First-principles data

Task: estimate the transition-state theory on r2SCAN+rVV10 result for the reaction Hf(NMe2)4 → HfC8H24N4(H)* (in which the surface's O-H bond parts, with what it took from the surface in brackets; Hf(NMe2)4 = tetrakis(dimethylamido)hafnium) at a full inhibitor layer of octylphosphonic acid (bound by OctPO3H2 + OH* → PC8H17O3* + H* + H2O; 5.0 per nm²), less one molecule per cell, on amorphous HfO2 with 6.7 OH/nm² (cell footprint 1.19 nm², gas pressure set to 10 Pa) (remark: not checked against measurements; from a constrained structure, not a true saddle; one patch of a glass that a learned potential made; the reference layer relaxed to a lower form; with estimated vibrations).
Answer: Arrhenius activation energy referenced to the adsorbed state at 250 °C 3.57 eV, log10 of the prefactor of the reaction from the adsorbed state in s⁻¹ at 250 °C 9.9, log10 of the first-order rate constant for reaction of the adsorbed species, in s⁻¹, at 250 °C -24.5 and lg of the reactive collision probability at the surface at 250 °C -37.7